Simulation summary

Within PBEsol, Hg$_2$Ge$_2$N$_3$Cl$_3$ (R3, rhombohedral) is found to have an electron effective mass of 0.12 m_e.